Within transition-state theory on r²SCAN+rVV10, a Pd monomer on Zn(0001) (remark: this method missed its lab check on barriers; only a scale, as the barrier is under 3 kT) is found to have a rate per path of hopping in the easiest direction (25 °C) of 1.9e+11 s⁻¹, a rate per path of hopping in the easiest direction (100 °C) of 3.1e+11 s⁻¹, a rate per path of hopping in the easiest direction (250 °C) of 5.4e+11 s⁻¹ and a rate per path of hopping in the easiest direction (400 °C) of 7.3e+11 s⁻¹. Within transition-state theory on r²SCAN+rVV10, an isolated Ti adatom on strained Cu(100) (in-plane εxx = εyy = −3%) (remark: not checked against measurements) is found to have a rate per path of hopping in the easiest direction (25 °C) of 5.3e+06 s⁻¹, a rate per path of hopping in the easiest direction (100 °C) of 7.7e+07 s⁻¹, a rate per path of hopping in the easiest direction (250 °C) of 1.6e+09 s⁻¹ and a rate per path of hopping in the easiest direction (400 °C) of 9e+09 s⁻¹. Within transition-state theory on r²SCAN+rVV10 with PBEsol's prefactor, a Sn monomer on Mo(100) (remark: this method missed its lab check on barriers; the slab's magnetism may be an artefact) is found to have a rate per path of hopping in the easiest direction (25 °C) of 2.1e-11 s⁻¹, a rate per path of hopping in the easiest direction (100 °C) of 9.2e-07 s⁻¹, a rate per path of hopping in the easiest direction (250 °C) of 0.18 s⁻¹ and a rate per path of hopping in the easiest direction (400 °C) of 160 s⁻¹. a single S atom adsorbed on clean TaC(100) was studied in transition-state theory on RPBE with r²SCAN+rVV10's prefactor (remark: the same calculation in r2SCAN+rVV10 missed its lab check on barriers), where its rate per path of hopping in the easiest direction (25 °C) equals 5300 s⁻¹, its rate per path of hopping in the easiest direction (100 °C) equals 300000 s⁻¹, its rate per path of hopping in the easiest direction (250 °C) equals 3.1e+07 s⁻¹ and its rate per path of hopping in the easiest direction (400 °C) equals 4.1e+08 s⁻¹. Within transition-state theory on RPBE with r²SCAN+rVV10's prefactor, a Zn monomer on Ru(0001) (remark: the same calculation in r2SCAN+rVV10 missed its lab check on barriers; only a scale, as the barrier is under 3 kT) is found to have a rate per path of hopping in the easiest direction (25 °C) of 1e+11 s⁻¹, a rate per path of hopping in the easiest direction (100 °C) of 1.9e+11 s⁻¹, a rate per path of hopping in the easiest direction (250 °C) of 3.6e+11 s⁻¹ and a rate per path of hopping in the easiest direction (400 °C) of 5.2e+11 s⁻¹. a single Ti atom adsorbed on clean ZrN(100) was studied in transition-state theory on rev-vdW-DF2 with r²SCAN+rVV10's prefactor (remark: the same calculation in r2SCAN+rVV10 missed its lab check on barriers; the program warned about an electronic state), where its rate per path of hopping in the easiest direction (25 °C) equals 0.0042 s⁻¹, its rate per path of hopping in the easiest direction (100 °C) equals 4.1 s⁻¹, its rate per path of hopping in the easiest direction (250 °C) equals 10000 s⁻¹ and its rate per path of hopping in the easiest direction (400 °C) equals 790000 s⁻¹. Within transition-state theory on HSE06//r²SCAN+rVV10 with r²SCAN+rVV10's prefactor, a single Pb atom adsorbed on the Cl-passivated Si(100)-2×1 surface with one Cl per dimer atom (remark: the same calculation in r2SCAN+rVV10 missed its lab check on barriers; the adatom is metastable, as it's lower once it enters or rearranges the surface; may depend on the cell and k-mesh) is found to have a rate per path of hopping in the easiest direction (25 °C) of 1.3 s⁻¹, a rate per path of hopping in the easiest direction (100 °C) of 310 s⁻¹, a rate per path of hopping in the easiest direction (250 °C) of 170000 s⁻¹ and a rate per path of hopping in the easiest direction (400 °C) of 5.4e+06 s⁻¹. a single B adatom on Ta(100) was studied in transition-state theory on r²SCAN+rVV10 (remark: this method missed its lab check on barriers), where its rate per path of hopping in the easiest direction (25 °C) equals 1.3e-24 s⁻¹, its rate per path of hopping in the easiest direction (100 °C) equals 3.6e-17 s⁻¹, its rate per path of hopping in the easiest direction (250 °C) equals 1.1e-08 s⁻¹ and its rate per path of hopping in the easiest direction (400 °C) equals 0.00054 s⁻¹. a single B adatom on Pd(111) was studied in transition-state theory on PBEsol (remark: the same calculation in r2SCAN+rVV10 missed its lab check on barriers), where its rate per path of hopping in the easiest direction (25 °C) equals 2.9e+06 s⁻¹, its rate per path of hopping in the easiest direction (100 °C) equals 6.2e+07 s⁻¹, its rate per path of hopping in the easiest direction (250 °C) equals 2e+09 s⁻¹ and its rate per path of hopping in the easiest direction (400 °C) equals 1.4e+10 s⁻¹. a single Co adatom on 1 ML pseudomorphic Pt/Ir(111) was studied in transition-state theory on RPBE with r²SCAN+rVV10's prefactor (remark: not checked against measurements; the added element's arrangement is assumed; only a scale, as the barrier is under 3 kT), where its rate per path of hopping in the easiest direction (250 °C) equals 7.3e+10 s⁻¹ and its rate per path of hopping in the easiest direction (400 °C) equals 1.3e+11 s⁻¹. an isolated iron adatom on TiN(111) with NH groups filling all nitrogen sites of the next growth layer was studied in transition-state theory on RPBE (remark: the same calculation in r2SCAN+rVV10 missed its lab check on barriers; an idealized termination; the prefactor is assumed, and may be tenfold off), where its rate per path of hopping in the easiest direction (25 °C) equals 6.2e-06 s⁻¹, its rate per path of hopping in the easiest direction (100 °C) equals 0.032 s⁻¹, its rate per path of hopping in the easiest direction (250 °C) equals 600 s⁻¹ and its rate per path of hopping in the easiest direction (400 °C) equals 150000 s⁻¹. a Na monomer on Rh(100) was studied in transition-state theory on PBEsol with r²SCAN+rVV10's prefactor (remark: the same calculation in r2SCAN+rVV10 missed its lab check on barriers; only a scale, as the barrier is under 3 kT), where its rate per path of hopping in the easiest direction (250 °C) equals 1.5e+11 s⁻¹ and its rate per path of hopping in the easiest direction (400 °C) equals 2.7e+11 s⁻¹. Within transition-state theory on rev-vdW-DF2 with r²SCAN+rVV10's prefactor, a single In adatom on bare CoSi2(111), ending in a Si-Co-Si trilayer (remark: the same calculation in r2SCAN+rVV10 missed its lab check on barriers) is found to have a rate per path of hopping in the easiest direction (25 °C) of 2.5e+06 s⁻¹, a rate per path of hopping in the easiest direction (100 °C) of 4.1e+07 s⁻¹, a rate per path of hopping in the easiest direction (250 °C) of 1e+09 s⁻¹ and a rate per path of hopping in the easiest direction (400 °C) of 5.9e+09 s⁻¹. Within transition-state theory on r²SCAN+rVV10 with rev-vdW-DF2's prefactor, a single In adatom on θ-TaN(0001), with a full layer of NH in the places of the next N (remark: this method missed its lab check on barriers; the program warned about an electronic state; the slab's magnetism may be an artefact; an idealized termination) is found to have a rate per path of hopping in the easiest direction (25 °C) of 9.3e+09 s⁻¹, a rate per path of hopping in the easiest direction (100 °C) of 2.7e+10 s⁻¹ and a rate per path of hopping in the easiest direction (250 °C) of 9.3e+10 s⁻¹. an adsorbed Al monomer on W(110) stretched biaxially by 3% was studied in transition-state theory on RPBE with r²SCAN+rVV10's prefactor (remark: not checked against measurements), where its rate per path of hopping in the easiest direction (25 °C) equals 2700 s⁻¹, its rate per path of hopping in the easiest direction (100 °C) equals 190000 s⁻¹, its rate per path of hopping in the easiest direction (250 °C) equals 2.5e+07 s⁻¹ and its rate per path of hopping in the easiest direction (400 °C) equals 3.8e+08 s⁻¹. Within transition-state theory on RPBE with r²SCAN+rVV10's prefactor, a Cr monomer on Mg(0001) (remark: the same calculation in r2SCAN+rVV10 missed its lab check on barriers; only a scale, as the barrier is under 3 kT) is found to have a rate per path of hopping in the easiest direction (25 °C) of 1.5e+12 s⁻¹, a rate per path of hopping in the easiest direction (100 °C) of 1.5e+12 s⁻¹, a rate per path of hopping in the easiest direction (250 °C) of 1.5e+12 s⁻¹ and a rate per path of hopping in the easiest direction (400 °C) of 1.5e+12 s⁻¹.